crystal	space group	functional	B0 [GPa]
sodium cadmium aluminum phosphide NaCdAlP2	P2/m, monoclinic	r2SCAN	47
cesium copper tungsten telluride CsCuWTe4	I-4, tetragonal	r²SCAN+rVV10	19